KSbTe2 in R3m; r2SCAN meta-GGA; formation enthalpy -0.61 eV atom⁻¹
TaPt₆Sn in P4/mmm, no. 123; TM; formation enthalpy -0.56 eV atom⁻¹
In₆Al₂O in Fm3̄m, no. 225; r2SCAN meta-GGA; formation enthalpy -0.02 eV atom⁻¹
PtSeO₄ in Cmcm, no. 63; DFT (PBEsol); formation enthalpy -0.60 eV atom⁻¹
PbHg₂Te₃ in P3̄m1, no. 164; optB88-vdW (remark: doubtful: it includes the strain energy of another functional's geometry); formation enthalpy -0.12 eV atom⁻¹
In₆P₃BiSb₂ in P3m1, no. 156; WC (remark: doubtful: it includes the strain energy of another functional's geometry); formation enthalpy -0.05 eV atom⁻¹
MnNiGe₄ in P4/mmm, no. 123; PET-OMat-S (machine-learned potential); formation enthalpy -0.05 eV atom⁻¹
Li2CuAsS4 in I-42m; MS2 (remark: doubtful: it includes the strain energy of another functional's geometry); formation enthalpy -0.66 eV atom⁻¹